First-principles data

compound & symmetry & case & functional & remark & result & lab value \\
\hline
Nb4C3 & Pm-3m & - & r2SCAN meta-GGA & - & solar-weighted absorptance of a planar surface 43 %; quasi-static Q$_{LSPR}$ (−ε$_1$/ε$_2$) at 633 nm 0.00; reflectivity at 633 nm 47 %; visible light transmittance of a film 10 nm thick 25 %; reflectivity difference ΔR between polarisations at λ = 633 nm 0 points; ratio of the second-largest to the largest principal plasma energy 1 & - \\
orthorhombic ScOBr & Pmmn & - & r2SCAN meta-GGA & - & electron effective mass m* 1.78 mₑ & - \\
monoclinic SiB$_3$N$_3$H$_4$ & C2 & - & r²SCAN+rVV10 & - & ρ 1.45 g/cm³; cohesive energy (E$_{coh}$) 5.07 eV/atom & - \\
rutile SnO$_2$ & P4$_2$/mnm & temperature: 600, doping: 20 & a relaxation time of 10 fs in r²SCAN with spin-orbit coupling & - & maximum n-type power factor at 600 K (τ = 10 fs) 5.4 μW/(cm K²); p-type power factor maximised over carrier concentration at 600 K for a 10 fs scattering time 13.4 μW/(cm K²) & - \\
NaWO3 & Im-3 & - & r²SCAN, from the Fermi surface & - & average unscreened plasma frequency 5.39 eV & - \\
hexagonal YPt$_2$Sn & P6$_3$/mmc & - & r2SCAN meta-GGA & - & solar-weighted absorptance of a planar surface 43 %; quasi-static Q$_{LSPR}$ (−ε$_1$/ε$_2$) at 633 nm 0.29; reflectivity at 633 nm 53 %; visible light transmittance of a film 10 nm thick 44 % & - \\
ScZr3TiSi3 & P-31m & - & r2SCAN meta-GGA & the magnetic order is undecided & maximum atomic magnetic moment μ$_{max}$ 0.72 Bohr magnetons; magnetisation μ$_{0M}$ 0.00 T; Fermi-level spin polarization magnitude 0.0 %; energetic preference for ferromagnetism over the lowest-lying alternative ordering -3 meV per magnetic atom & - \\
rhombohedral Na$_5$AuSb$_2$ & R$\bar{3}$m & - & r²SCAN+rVV10 with independent particles and r²SCAN+rVV10's gap, at long wavelengths & - & long-wavelength birefringence in the independent-particle approximation 1.076; static refractive index in the independent-particle approximation 3.05 & - \\
hexagonal Y$_5$Ir$_3$ & P6$_3$/mcm & - & r²SCAN, from the Fermi surface & - & average unscreened plasma frequency 2.07 eV & - \\
tetragonal NbO$_2$F & P4/mmm & - & r2SCAN meta-GGA & - & high-frequency relative permittivity 4.95; frequency of the lowest-lying optical mode -286 cm^-1; top of the phonon spectrum at Γ with the LO–TO correction applied 932 cm^-1; refractive index for light polarised along the slowest principal axis 2.46; maximum principal value of the niobium Born effective charge tensor 11.22 e & - \\
monoclinic NaBaCd$_4$As$_4$ & P2/m & wavelength: 1550, thickness: 10 & r2SCAN meta-GGA & - & chroma 12; solar-weighted absorptance of a planar surface 69 %; visible light transmittance of a film 10 nm thick 65 %; bandwidth of hyperbolic dispersion 0.00 eV; reflectivity difference ΔR between polarisations at λ = 1550 nm 10 points & - \\
tetragonal CaNiGeH & P4/nmm & wavelength: 633, thickness: 10 & r2SCAN meta-GGA & - & chroma 14; solar-weighted absorptance of a planar surface 51 %; visible light transmittance of a 10 nm thick film 48 %; bandwidth of hyperbolic dispersion 0.75 eV & - \\
P-Ti$_3$AlC & - & - & r2SCAN meta-GGA & - & ρ 4.19 g/cm³; E$_{hull}$ (compound itself excluded from the hull) -10 meV per atom; cohesive energy (E$_{coh}$) 5.72 eV/atom; Fermi-level density of states 0.53 per eV per atom & - \\
tetragonal SrSn$_3$F$_8$ & P4mm & - & DD-r²SCANH with spin-orbit coupling & - & difference between the lowest direct and fundamental band gaps (E$_{dir}$ − E$_g$) in DD-r2SCANH 0.00 eV & - \\
trigonal Ba$_3$In$_2$WO$_9$ & P$\bar{3}$m1 & - & HSE06 hybrid DFT & - & ΔH$_f$ -2.38 eV/atom & - \\
orthorhombic Li$_2$SrSi & Pmmn & - & r2SCAN meta-GGA & - & average volume per atom 22.7 Å3/atom & - \\
cubic Nb$_6$SnBi(211) surface & Pm$\bar{3}$ & - & DFT (PBEsol) & - & electron work function 3.94 eV & - \\
orthorhombic Sr$_2$GaSn & Amm2 & wavelength: 633, thickness: 10 & r²SCAN, from the optical spectrum & - & Drude plasma frequency 2.17 eV & - \\
orthorhombic Ta$_2$BeSi & Amm2 & wavelength: 633, thickness: 10 & PBEsol, from the optical spectrum & - & Drude plasma frequency 3.93 eV & - \\
orthorhombic Nb$_3$BN & Cmcm & - & DFT (PBEsol) & - & ρ 8.09 g/cm³; Fermi-level density of states 0.40 per eV per atom & - \\
tetragonal Li$_3$Pd$_2$Tl & P4/mmm & - & DFT (PBE) & - & magnetic moment per atom 0.00 μB per atom & - \\
CuGaO2 & Pna21 & - & an independent-particle absorption spectrum (r²SCAN+rVV10, shifted to HSE06's gap) & - & Δn(589 nm) 0.713; refractive index at 589 nm 2.63; calculated energy of the absorption threshold above the fundamental gap 0.20 eV & - \\
orthorhombic CuHgSBr & Pmc2$_1$ & - & r²SCAN+D4 & - & calculated energy band gap 0.85 eV & - \\
Y2ReOs2Al & C2/m & - & r2SCAN meta-GGA & the magnetic order is undecided & maximum atomic magnetic moment μ$_{max}$ 0.29 Bohr magnetons; magnetisation μ$_{0M}$ 0.06 T; Fermi-level spin polarization magnitude 5 %; energetic preference for ferromagnetism over the lowest-lying alternative ordering 2 meV per magnetic atom & - \\
cubic Na$_2$TlAs & Fm$\bar{3}$m & - & HSE06 hybrid DFT & - & calculated energy band gap 0.44 eV & - \\
MAX-phase Ti$_2$AlN & - & - & r2SCAN meta-GGA & - & electrical resistivity due to phonon scattering at 300 K in the direction of highest conductivity, calculated with r²SCAN 16.02 uOhm cm; ρ$_{max}$/ρ$_{min}$ over crystal directions in r2SCAN 1.49; r2SCAN electron-phonon resistivity at 77 K in the Ziman approximation 0.96 uOhm cm; temperature coefficient of the phonon-limited resistivity at 300 K in r2SCAN 0.46 % per K; τ$_{Drude}$(300 K) 17.5 fs; ħω_p (r²SCAN) 3.94 eV & - \\
orthorhombic MgSiN$_2$ & Pmc2$_1$ & - & r2SCAN meta-GGA & - & average volume per atom 10.6 Å3/atom & - \\
tetragonal ThHgBiN & P4/nmm & - & DFT-LDA & - & ΔH$_f$ -0.95 eV/atom & - \\
RbN3 & C2/m & - & r²SCAN+rVV10 & - & ρ 2.99 g/cm³; E$_{hull}$ (compound itself excluded from the hull) 17 meV per atom; cohesive energy (E$_{coh}$) 4.03 eV/atom & RbN3 (I4/mcm): density = 2.79 g/cm³ \\
trigonal NiAuCrS$_3$ & P3m1 & - & r2SCAN meta-GGA & - & magnetic moment per atom 0.00 μB per atom & - \\
tetragonal CsMg$_2$BiTe & I4mm & - & r²SCAN+rVV10 & - & average volume per atom 35.3 Å3/atom & - \\
rhombohedral MoTcCH & R3m & - & r2SCAN meta-GGA & - & average volume per atom 9.1 Å3/atom & - \\